| crystal | system | theory | remark | result |
|---|---|---|---|---|
| (111)-oriented bixbyite Y2O3 with a bare surface | O atom (in ClMoO2; bonded to Mo) of reacted MoO2Cl2 (split into ClMoO2 (on O and Y) and Cl (on Y)), adsorption density 0.52 nm⁻² | r2SCAN+rVV10 | other products may be lower | d_O-Mo 1.68 angstrom; z − z(top heavy atom of the adsorbate-free surface) 2.4 angstrom |
| organosilicate glass (SiCOH) with one methyl group to each Si (modelled as Si22C22O33H66) | one H2O molecule | rev-vdW-DF2 on r2SCAN+rVV10 geometries | not checked against measurements; the glass is a bond-switching model | solution energy at the most stable site (relative to the free gas, negative if bound, median of 5 cells) -0.51 eV |
| polar orthorhombic (Pca21) ZrO2 with Ce on 6.25% of the cation sites | (111) film at -2% biaxial strain, one quasi-random Zr30Ce2O64 cell, single domain, axis 1 the long one and 3 along the polarization as counted from fluorite | LDA | not checked against measurements | elastic stiffness constant C11 425 GPa; elastic stiffness constant C22 401 GPa; elastic stiffness constant C33 367 GPa; elastic stiffness constant C23 143 GPa; elastic stiffness constant C13 152 GPa; elastic stiffness constant C12 190 GPa |
| 4H-SiC | phosphorus–carbon complex (P_C–C_i), 4H, q = +1, C1 defect symmetry | PBEsol at r2SCAN's lattice | - | d(C–C) at the defect 1.478 angstrom |
| amorphous SiO2 with 4.1 OH/nm² | reaction O-H* + HfI4 → O-HfI3* + HI at a full inhibitor layer of trimethoxy(propyl)silane (bound by Si(nPr)(OMe)3 + H* → SiC5H13O2* + CH4O; 2.8 per nm²), less one molecule per cell,, cell footprint 1.45 nm² | r2SCAN+rVV10 | one patch of a glass that a learned potential made; the slab has a lower form | reacting H-I distance at the transition state 1.77 angstrom; reacting Hf-O distance at the transition state 2.01 angstrom; reacting O-H distance at the transition state 1.36 angstrom; reacting Hf-I distance at the transition state 3.41 angstrom |
| reaction cyclo[CH(Si)CHCHCHCH]* → (Cp)* + Si* on Si-terminated MnP-type RhSi(011) (axes b < a < c) | - | harmonic transition-state theory on RPBE//rev-vdW-DF2 | - | log10 k_f(200 °C) in s⁻¹ 9.4; log10 k_f(300 °C) in s⁻¹ 10.1; log10 k_f(400 °C) in s⁻¹ 10.6; log10 of the reverse reaction rate per site in s⁻¹ at unit coverages and 300 °C 7.2 |
| atomic P adsorbed on Mo(321) | - | optB88-vdW//rev-vdW-DF2 | the same calculation in rev-vdW-DF2 missed its lab check | ΔE_f [PH3(g)/H2(g) reference] -2.58 eV |
| H_i in a-In-Ga-Zn-O (In:Ga:Zn = 2:2:1) | sample of 29 electron-trapping sites, Fermi energy at the conduction band edge | HSE06 (relaxed in HSE06) | a learned potential made the glass | fraction of sites with stable charge state +1 97 %; fraction of sites with stable charge state -1 3 % |